Computed values

## AuC2Na (space group P4/mmm), (110) surface plane, 10.5 Å thick layer
DFT (PBEsol) results
IP: 5.46 eV

## Mg2SSe2Zn (space group Cmc21), (100) surface plane, 18.5 Å thick layer
rev-vdW-DF2 results
IP: 6.18 eV